Calculations on the silicon–tungsten complex (Si$_{\mathrm{Hf}}$–W$_{\mathrm{Hf}}$) in monoclinic HfO$_2$ (charge -1, spin 1/2, about C1 symmetry, nucleus: W with 7 O at 2.04 to 2.18 Å, part of the defect and with the most spin) with PBEsol on HSE06 geometries (remark: transition-metal guests' couplings missed their lab check; may be spin-contaminated; much of the isotropic part may be the PAW potential's error; the PAW potential made test molecules' isotropic parts too large; the orbital term is left out, and may be large; the isotropic part lacks core polarization) yield a ¹⁸³W isotropic hyperfine coupling constant of -218 MHz.